* ZrSSe, two-dimensional structure: DFT (PBE) E_vac − E_CBM 5.29 eV
* lead chloride, two-dimensional structure: DFT (PBE) E_vac − E_CBM 4.27 eV
* Pb2TeSe, two-dimensional structure: DFT (PBE) (remark: doubtful) E_vac − E_CBM 3.33 eV
* InS, sheet, +3% uniaxial strain along a shortest lattice vector: DFT (PBEsol) E_vac − E_CBM 4.61 eV
* MoW3Te8, two-dimensional structure: LDA+SOC E_vac − E_CBM 3.84 eV
* gallium selenide, two-dimensional structure, in-plane εxx = εyy = +2%: DFT (PBEsol) E_vac − E_CBM 4.15 eV
* Sb3InSe2Te4, sheet, -0.75% uniaxial strain in its plane, at right angles to a shortest lattice vector: DFT (LDA) (remark: doubtful) E_vac − E_CBM 4.75 eV
* W2MoS5Se, sheet, -1% uniaxial strain along a shortest lattice vector: HSE06@PBE (remark: doubtful) E_vac − E_CBM 3.59 eV
* Sn2GeMgO4, sheet, +1.6% uniaxial strain along a shortest lattice vector, other dimensions held: r2SCAN+rVV10 (remark: doubtful) E_vac − E_CBM 2.08 eV
* TiSSe, two-dimensional structure, at the lattice parameters of HfSSe: hybrid DFT (HSE06) (remark: doubtful) E_vac − E_CBM 5.15 eV
* AlN, sheet: revPBE+D3(BJ) E_vac − E_CBM 2.10 eV
* CaZnCl4, two-dimensional structure: r2SCAN+D3(BJ) E_vac − E_CBM 3.43 eV